{"compound": "4H-SiC", "space_group": "P63mc, #186", "system": "Si-site Sc next to a Si-on-C antisite (ScSi–SiC), 4H polytype, charge 0, C3v symmetry", "method": "DFT-r2SCAN", "average distance between the defect Si atom and 3 neighboring Si atoms [Å]": 2.168, "net spin magnetic moment [Bohr magnetons]": 1}